Computed values

Q: What does r²SCAN give for S replacing N (S<sub>N</sub>) (site 1 of 4) in InAl<sub>2</sub>N<sub>2</sub>As (Cm) (1/12 substitution)?
A: The density of states within about 0.4 eV of the Fermi level is 0.077 states/eV per atom.